DFT results

Within OFR2, Pd2AuTe6 (P-31m) (P-31m order with 33% unlike pairs) (remark: doubtful: it includes the strain energy of another functional's geometry) is found to have a ΔE relative to the P-31m ordered structure (67% unlike pairs) of 6.189 meV atom⁻¹. Within LDA, S6 Ti1 Zr2 (P-31m) (33% unlike-species pairs, P-31m ordering) (remark: doubtful: it includes the strain energy of another functional's geometry) is found to have a ΔE relative to the P-31m ordered structure (67% unlike pairs) of 3.458 meV atom⁻¹.